When a (001)-oriented surface of Mn4Co5Ga intermetallic (space group P4/mmm) (Ga termination above Co) is calculated with r2SCAN, the work function is 3.88 eV.
When the (10-11) surface of NiAs-type ScTe (space group P63/mmc) (ending in Te over Sc) is calculated with r2SCAN+rVV10, the work function is 3.88 eV.
When the (20-1) surface of Hf2Te (space group C2/m) (ending in Te over Hf and Hf) is calculated with r2SCAN, the work function is 3.96 eV.
We ran r2SCAN on a (105)-oriented surface of samarium copper phosphide SmCuP2 (space group I4/mmm) (Cu termination above P) and found that its work function is 3.73 eV.
When the (010) surface of Sc8Ru2Ga (space group Imm2) (ending in Sc over ScRu) is calculated with r2SCAN, the work function is 3.42 eV.
We ran r2SCAN on the Heusler Au2ZrIn (111) surface (Au termination above Zr) and found that its work function is 5.00 eV.
When the (100) surface of Ba12Ga3O4 (space group Im-3) (ending in half a plane of O over 2 Ba) is calculated with r2SCAN+rVV10, the work function is 2.17 eV.
We ran r2SCAN on a (001)-oriented surface of yttrium tantalum oxide Y5Ta2O12 (space group C2/m) (2 O termination above Y) and found that its work function is 2.65 eV.
When the (10-11) surface of Y5Hf3N8 (space group R-3m) (ending in half a plane of Y2Hf2 over 4 N) is calculated with r2SCAN, the work function is 3.72 eV.
When a (10-11)-oriented surface of YSc6Zr intermetallic (space group P-6m2) (ScZr termination above YSc) is calculated with r2SCAN, the work function is 3.19 eV.
We ran r2SCAN on a (001)-oriented surface of yttrium aluminum silicide YAlSi (space group Cmcm) (YSi termination above Al) and found that its work function is 3.57 eV.
When a (10-10)-oriented surface of tantalum iron boride TaFeB (space group P-62m) (TaFeB termination above Fe) is calculated with r2SCAN, the work function is 4.55 eV.